Simulation summary

Fe2ZnGaAl4 in No. 65
functional: r²SCAN
energy of formation: -0.14 eV/atom

Bi2TeO6 in P21/c
functional: GGA-PBE
volume: 13.9 Å³/atom

RuTcBr2Cl4 in No. 12
functional: r2SCAN+rVV10
energy of formation: -0.78 eV/atom

Ra2TiTcO6 in No. 38
functional: r2SCAN+U
volume: 13.6 Å³/atom

Gd2NCl2 in No. 156
functional: r2SCAN+rVV10
density: 6.26 g/cm³
cohesive energy: 5.44 eV/atom
states at Fermi level: 0.144 per eV per atom

Li4NbS2Cl3 in No. 187
functional: HSE
computed band gap: 1.43 eV

AgFe2OF5 in No. 44, element: Fe
functional: r2SCAN+U+V (U and V by linear response)
largest moment of an atom by r2SCAN+U+V: 3.89 μB

I in No. 141
functional: GGA-PBE
density: 4.74 g/cm³
energy above competing phases: 126 meV/atom
observed: I2 (Cmce): density 4.94 g/cm³

(POCl3)(Cl2) in No. 8
functional: PBE+D3
density: 1.86 g/cm³

KCuRuF7 in No. 15
functional: r²SCAN
energy of formation: -2.20 eV/atom

NaZn4As3 in No. 166
functional: HSE
computed least direct gap: 0.80 eV

Cs2Rb3Li2F7 in No. 139
functional: DD-r2SCANH with spin-orbit coupling
excess of the least direct gap over the band gap by DD-r2SCANH: 0.30 eV